Calculated properties

At the PBEsol (partly with r2SCAN force constants) + T-matrix and Boltzmann transport level, Sb on the Zr site in baddeleyite (zirconia) (charge +1, defect conc. 1E20 cm-3, w/o free-carrier scattering) (remark: the same calculation in r2SCAN missed its lab check on dopants that give free carriers; the defect's scattering is probably a little low; the host's anharmonic force constants fit less well than usual) shows a mean phonon-defect scattering rate (1.5 THz) of 16 ns⁻¹, a mean phonon-defect scattering rate (2 THz) of 120 ns⁻¹, a mean phonon-defect scattering rate (3 THz) of 47 ns⁻¹, a mean phonon-defect scattering rate (4 THz) of 42 ns⁻¹, a mean phonon-defect scattering rate (6 THz) of 49 ns⁻¹ and a mean phonon-defect scattering rate (8 THz) of 67 ns⁻¹.
According to PBEsol (partly with r2SCAN force constants) + T-matrix and Boltzmann transport, Sb on the B site in cubic boron nitride (with 1 × 10²⁰ cm⁻³ of charge-neutral defects) (remark: the same calculation in r2SCAN missed its lab check; from a small supercell, whose images affect the defect strongly) has a mean phonon-defect scattering rate (3 THz) of 4.3 ns⁻¹, a mean phonon-defect scattering rate (4 THz) of 30 ns⁻¹, a mean phonon-defect scattering rate (6 THz) of 680 ns⁻¹, a mean phonon-defect scattering rate (8 THz) of 130 ns⁻¹, a mean phonon-defect scattering rate (12 THz) of 230 ns⁻¹ and a mean phonon-defect scattering rate (16 THz) of 180 ns⁻¹.
At the HSE06 (partly with r2SCAN force constants) + T-matrix and Boltzmann transport level, O on the P site in zinc-blende boron phosphide (q = -1, O relaxed off-site, no electron–phonon scattering, defect density 1e20 cm⁻³) (remark: the same calculation in r2SCAN missed its lab check on dopants that give free carriers; from a small supercell, whose images affect the defect strongly) shows a mean phonon-defect scattering rate (1.5 THz) of 0.24 ns⁻¹, a mean phonon-defect scattering rate (2 THz) of 0.82 ns⁻¹, a mean phonon-defect scattering rate (3 THz) of 5.7 ns⁻¹, a mean phonon-defect scattering rate (4 THz) of 36 ns⁻¹, a mean phonon-defect scattering rate (6 THz) of 160 ns⁻¹ and a mean phonon-defect scattering rate (8 THz) of 120 ns⁻¹.
At the HSE06 (partly with r2SCAN force constants) + T-matrix and Boltzmann transport level, In on the Si site in β-silicon nitride (P63/m) (charge -1, defect conc. 1E20 cm-3, w/o free-carrier scattering) (remark: the same calculation in r2SCAN missed its lab check on dopants that give free carriers; the defect's scattering is probably a little low; this method makes the pure crystal's conductivity far too high) shows a mean phonon-defect scattering rate (2 THz) of 4.9 ns⁻¹, a mean phonon-defect scattering rate (3 THz) of 170 ns⁻¹, a mean phonon-defect scattering rate (4 THz) of 490 ns⁻¹, a mean phonon-defect scattering rate (6 THz) of 130 ns⁻¹, a mean phonon-defect scattering rate (8 THz) of 170 ns⁻¹ and a mean phonon-defect scattering rate (12 THz) of 140 ns⁻¹.
At the HSE06 (partly with r2SCAN force constants) + T-matrix and Boltzmann transport level, the indium monovacancy (V_In) in indium nitride (InN) (charge -3, defect conc. 1E20 cm-3, w/o free-carrier scattering) (remark: the same calculation in r2SCAN missed its lab check on dopants that give free carriers; the defect's scattering is probably a little low; a lower structure may have been missed; this charge state may not be the stable one) shows a mean phonon-defect scattering rate (0.5 THz) of 0.13 ns⁻¹, a mean phonon-defect scattering rate (1 THz) of 2.1 ns⁻¹, a mean phonon-defect scattering rate (1.5 THz) of 12 ns⁻¹, a mean phonon-defect scattering rate (2 THz) of 47 ns⁻¹, a mean phonon-defect scattering rate (3 THz) of 100 ns⁻¹ and a mean phonon-defect scattering rate (4 THz) of 110 ns⁻¹.
At the HSE06 (partly with r2SCAN force constants) + T-matrix and Boltzmann transport level, H on Sb's site in AlSb (F-43m) (charge -2, H relaxed off the site, like an interstitial beside a vacancy, no free-carrier scattering, 1e20 defects/cm³) (remark: the same calculation in r2SCAN missed its lab check on dopants that give free carriers; the defect's scattering is probably a little low; from a small supercell, whose images affect the defect strongly; rough, as an atom is too loosely held to be harmonic) shows a mean phonon-defect scattering rate (0.5 THz) of 21 ns⁻¹, a mean phonon-defect scattering rate (1 THz) of 110 ns⁻¹, a mean phonon-defect scattering rate (1.5 THz) of 100 ns⁻¹, a mean phonon-defect scattering rate (2 THz) of 96 ns⁻¹ and a mean phonon-defect scattering rate (3 THz) of 110 ns⁻¹.
At the HSE06 (partly with r2SCAN force constants) + T-matrix and Boltzmann transport level, H on P's site in zinc-blende InP (F-43m) (charge +2, H relaxed off the site, no free-carrier scattering, 1e20 defects/cm³) (remark: the same calculation in r2SCAN missed its lab check on dopants that give free carriers; the defect's scattering is probably a little low) shows a mean phonon-defect scattering rate (0.5 THz) of 0.29 ns⁻¹, a mean phonon-defect scattering rate (1 THz) of 9.4 ns⁻¹, a mean phonon-defect scattering rate (1.5 THz) of 89 ns⁻¹, a mean phonon-defect scattering rate (2 THz) of 76 ns⁻¹ and a mean phonon-defect scattering rate (3 THz) of 77 ns⁻¹.
At the r2SCAN + T-matrix and Boltzmann transport level, Cl on Si's site in diamond cubic Si (Fd-3m) (charge +1, no free-carrier scattering, 1e20 defects/cm³) (remark: this method missed its lab check on dopants that give free carriers; rough, as its electronic state depends on the k-points; rough, as an atom is too loosely held to be harmonic; its structure depends on the supercell's size) shows a mean phonon-defect scattering rate (1 THz) of 0.89 ns⁻¹, a mean phonon-defect scattering rate (1.5 THz) of 9.6 ns⁻¹, a mean phonon-defect scattering rate (2 THz) of 430 ns⁻¹, a mean phonon-defect scattering rate (3 THz) of 150 ns⁻¹, a mean phonon-defect scattering rate (4 THz) of 170 ns⁻¹ and a mean phonon-defect scattering rate (6 THz) of 120 ns⁻¹.
According to r2SCAN + T-matrix and Boltzmann transport, B on Mg's site in MgO (Fm-3m) (neutral, 1 unpaired electron, B relaxed off the site, 1e20 defects/cm³) (remark: this method missed its lab check; leaves out scattering by the defect's spin or reorientation) has a mean phonon-defect scattering rate (2 THz) of 0.51 ns⁻¹, a mean phonon-defect scattering rate (3 THz) of 2.7 ns⁻¹, a mean phonon-defect scattering rate (4 THz) of 9.3 ns⁻¹, a mean phonon-defect scattering rate (6 THz) of 100 ns⁻¹, a mean phonon-defect scattering rate (8 THz) of 150 ns⁻¹ and a mean phonon-defect scattering rate (12 THz) of 190 ns⁻¹.
At the PBEsol (partly with r2SCAN force constants) + T-matrix and Boltzmann transport level, Fe on the Ga site in β-gallium oxide (octahedral Ga site, charge +2, 3 unpaired electrons, no free-carrier scattering, 1e20 defects/cm³) (remark: the same calculation in r2SCAN missed its lab check on dopants that give free carriers; the defect's scattering is probably a little low; leaves out scattering by the defect's spin or reorientation; the change in the bonds probably reaches beyond the atoms calculated; the longest shear waves are probably too slow; sensitive to a small gap between the defect's levels) shows a mean phonon-defect scattering rate (1 THz) of 0.66 ns⁻¹.
At the r2SCAN + T-matrix and Boltzmann transport level, H on O's site in wurtzite ZnO (P63mc) (charge +1, no free-carrier scattering, 1e20 defects/cm³) (remark: this method missed its lab check on dopants that give free carriers; the defect's scattering is probably a little low; rough, as an atom is too loosely held to be harmonic) shows a mean phonon-defect scattering rate (1.5 THz) of 14 ns⁻¹, a mean phonon-defect scattering rate (2 THz) of 97 ns⁻¹, a mean phonon-defect scattering rate (3 THz) of 40 ns⁻¹ and a mean phonon-defect scattering rate (4 THz) of 50 ns⁻¹.
At the PBEsol (partly with r2SCAN force constants) + T-matrix and Boltzmann transport level, Sc on the Si site in 4H-silicon carbide (4H structure, k site of the Si sublattice, defect charge -1, 1e20 defects per cm³, phonon-carrier scattering excluded) (remark: the same calculation in r2SCAN missed its lab check on dopants that give free carriers; the defect's scattering is probably a little low; from a small supercell, whose images affect the defect strongly) shows a mean phonon-defect scattering rate (2 THz) of 0.36 ns⁻¹, a mean phonon-defect scattering rate (3 THz) of 2.5 ns⁻¹, a mean phonon-defect scattering rate (4 THz) of 18 ns⁻¹, a mean phonon-defect scattering rate (6 THz) of 260 ns⁻¹, a mean phonon-defect scattering rate (8 THz) of 93 ns⁻¹ and a mean phonon-defect scattering rate (12 THz) of 59 ns⁻¹.
According to HSE06 (partly with r2SCAN force constants) + T-matrix and Boltzmann transport, a substitutional Rh dopant in carbon (C) (Fd-3m) (charge +1, defect conc. 1E20 cm-3, w/o free-carrier scattering) (remark: the same calculation in r2SCAN missed its lab check on dopants that give free carriers; from a small supercell, whose images affect the defect strongly) has a mean phonon-defect scattering rate (4 THz) of 7.4 ns⁻¹, a mean phonon-defect scattering rate (6 THz) of 1100 ns⁻¹, a mean phonon-defect scattering rate (8 THz) of 87 ns⁻¹, a mean phonon-defect scattering rate (12 THz) of 43 ns⁻¹, a mean phonon-defect scattering rate (16 THz) of 83 ns⁻¹ and a mean phonon-defect scattering rate (24 THz) of 110 ns⁻¹.
At the r2SCAN + T-matrix and Boltzmann transport level, Re on the Al site in aluminum nitride (AlN) (with 1 × 10²⁰ cm⁻³ of charge-neutral defects) (remark: this method missed its lab check) shows a mean phonon-defect scattering rate (2 THz) of 9.9 ns⁻¹, a mean phonon-defect scattering rate (3 THz) of 340 ns⁻¹, a mean phonon-defect scattering rate (4 THz) of 430 ns⁻¹, a mean phonon-defect scattering rate (6 THz) of 170 ns⁻¹, a mean phonon-defect scattering rate (8 THz) of 110 ns⁻¹ and a mean phonon-defect scattering rate (12 THz) of 110 ns⁻¹.
At the r2SCAN + T-matrix and Boltzmann transport level, Si on Al's site in α-Al2O3 (R-3c) (charge -1, no free-carrier scattering, 1e20 defects/cm³) (remark: this method missed its lab check on dopants that give free carriers; the defect's scattering is probably a little low) shows a mean phonon-defect scattering rate (2 THz) of 1.4 ns⁻¹, a mean phonon-defect scattering rate (3 THz) of 8.8 ns⁻¹, a mean phonon-defect scattering rate (4 THz) of 46 ns⁻¹, a mean phonon-defect scattering rate (6 THz) of 240 ns⁻¹, a mean phonon-defect scattering rate (8 THz) of 190 ns⁻¹ and a mean phonon-defect scattering rate (12 THz) of 190 ns⁻¹.
According to r2SCAN + T-matrix and Boltzmann transport, the arsenic monovacancy (V_As) in aluminum arsenide (AlAs) (charge +1, defect conc. 1E20 cm-3, w/o free-carrier scattering) (remark: this method missed its lab check on dopants that give free carriers; the defect's scattering is probably a little low; a lower structure may have been missed; this charge state may not be the stable one; rough, as an atom is too loosely held to be harmonic) has a mean phonon-defect scattering rate (0.5 THz) of 0.37 ns⁻¹, a mean phonon-defect scattering rate (1 THz) of 15 ns⁻¹, a mean phonon-defect scattering rate (1.5 THz) of 410 ns⁻¹, a mean phonon-defect scattering rate (2 THz) of 55 ns⁻¹, a mean phonon-defect scattering rate (3 THz) of 72 ns⁻¹ and a mean phonon-defect scattering rate (4 THz) of 97 ns⁻¹.
According to r2SCAN + T-matrix and Boltzmann transport, V on Ga's site in zinc-blende GaP (F-43m) (neutral, 2 unpaired electrons, 1e20 defects/cm³) (remark: this method missed its lab check; leaves out scattering by the defect's spin or reorientation) has a mean phonon-defect scattering rate (0.5 THz) of 0.0080 ns⁻¹, a mean phonon-defect scattering rate (1 THz) of 0.14 ns⁻¹, a mean phonon-defect scattering rate (1.5 THz) of 0.90 ns⁻¹, a mean phonon-defect scattering rate (2 THz) of 3.7 ns⁻¹ and a mean phonon-defect scattering rate (3 THz) of 21 ns⁻¹.
At the r2SCAN + T-matrix and Boltzmann transport level, Li on the Be site in wurtzite beryllium oxide (P63mc) (charge -1, defect conc. 1E20 cm-3, w/o free-carrier scattering) (remark: this method missed its lab check on dopants that give free carriers; the defect's scattering is probably a little low) shows a mean phonon-defect scattering rate (3 THz) of 0.28 ns⁻¹, a mean phonon-defect scattering rate (4 THz) of 0.96 ns⁻¹, a mean phonon-defect scattering rate (6 THz) of 6.3 ns⁻¹, a mean phonon-defect scattering rate (8 THz) of 34 ns⁻¹, a mean phonon-defect scattering rate (12 THz) of 67 ns⁻¹ and a mean phonon-defect scattering rate (16 THz) of 55 ns⁻¹.
According to HSE06 (partly with r2SCAN force constants) + T-matrix and Boltzmann transport, Se on O's site in bixbyite In2O3 (Ia-3) (neutral, 1e20 defects/cm³) (remark: the same calculation in r2SCAN missed its lab check) has a mean phonon-defect scattering rate (0.5 THz) of 0.050 ns⁻¹, a mean phonon-defect scattering rate (1 THz) of 0.88 ns⁻¹, a mean phonon-defect scattering rate (1.5 THz) of 6.8 ns⁻¹, a mean phonon-defect scattering rate (2 THz) of 58 ns⁻¹, a mean phonon-defect scattering rate (3 THz) of 100 ns⁻¹ and a mean phonon-defect scattering rate (4 THz) of 88 ns⁻¹.
According to HSE06 (partly with r2SCAN force constants) + T-matrix and Boltzmann transport, the oxygen monovacancy (V_O) in monoclinic hafnium oxide (P21/c) (1×10²⁰ cm⁻³ of +2 charged defects on 4-coordinated O sites, excluding scattering by free electrons and holes) (remark: the same calculation in r2SCAN missed its lab check on dopants that give free carriers; the defect's scattering is probably a little low; the host's anharmonic force constants fit less well than usual; a lower structure may have been missed; this charge state may not be the stable one) has a mean phonon-defect scattering rate (1.5 THz) of 6.0 ns⁻¹, a mean phonon-defect scattering rate (2 THz) of 33 ns⁻¹, a mean phonon-defect scattering rate (3 THz) of 91 ns⁻¹, a mean phonon-defect scattering rate (4 THz) of 84 ns⁻¹, a mean phonon-defect scattering rate (6 THz) of 81 ns⁻¹ and a mean phonon-defect scattering rate (8 THz) of 140 ns⁻¹.
According to r2SCAN + T-matrix and Boltzmann transport, F on the Sb site in gallium antimonide (GaSb) (neutral, off-site F, vacancy–interstitial-like, defect concentration 1×10²⁰ cm⁻³) (remark: this method missed its lab check) has a mean phonon-defect scattering rate (0.5 THz) of 0.36 ns⁻¹, a mean phonon-defect scattering rate (1 THz) of 7.7 ns⁻¹, a mean phonon-defect scattering rate (1.5 THz) of 58 ns⁻¹, a mean phonon-defect scattering rate (2 THz) of 93 ns⁻¹ and a mean phonon-defect scattering rate (3 THz) of 110 ns⁻¹.
According to PBEsol (partly with r2SCAN force constants) + T-matrix and Boltzmann transport, Co on the B site in zinc-blende boron arsenide (charge state -1, 3 unpaired electrons, free-carrier scattering neglected, defect concentration 1 × 10²⁰ cm⁻³) (remark: the same calculation in r2SCAN missed its lab check on dopants that give free carriers; leaves out scattering by the defect's spin or reorientation; from a small supercell, whose images affect the defect strongly) has a mean phonon-defect scattering rate (1.5 THz) of 0.39 ns⁻¹, a mean phonon-defect scattering rate (2 THz) of 1.5 ns⁻¹, a mean phonon-defect scattering rate (3 THz) of 37 ns⁻¹, a mean phonon-defect scattering rate (4 THz) of 110 ns⁻¹, a mean phonon-defect scattering rate (6 THz) of 52 ns⁻¹ and a mean phonon-defect scattering rate (8 THz) of 30 ns⁻¹.
At the r2SCAN + T-matrix and Boltzmann transport level, Fe on the Ga site in gallium arsenide (GaAs) (neutral charge state, spin moment 5 μB, defect density 1×10²⁰ cm⁻³) (remark: this method missed its lab check; leaves out scattering by the defect's spin or reorientation; the change in the bonds probably reaches beyond the atoms calculated) shows a mean phonon-defect scattering rate (0.5 THz) of 0.015 ns⁻¹, a mean phonon-defect scattering rate (1 THz) of 0.28 ns⁻¹, a mean phonon-defect scattering rate (1.5 THz) of 1.8 ns⁻¹, a mean phonon-defect scattering rate (2 THz) of 8.3 ns⁻¹, a mean phonon-defect scattering rate (3 THz) of 16 ns⁻¹ and a mean phonon-defect scattering rate (4 THz) of 2.8 ns⁻¹.
At the r2SCAN + T-matrix and Boltzmann transport level, a substitutional In dopant in germanium (Ge) (charge -1, defect conc. 1E20 cm-3, w/o free-carrier scattering) (remark: this method missed its lab check on dopants that give free carriers) shows a mean phonon-defect scattering rate (0.5 THz) of 0.016 ns⁻¹, a mean phonon-defect scattering rate (1 THz) of 0.34 ns⁻¹, a mean phonon-defect scattering rate (1.5 THz) of 5.3 ns⁻¹, a mean phonon-defect scattering rate (2 THz) of 87 ns⁻¹, a mean phonon-defect scattering rate (3 THz) of 39 ns⁻¹ and a mean phonon-defect scattering rate (4 THz) of 6.5 ns⁻¹.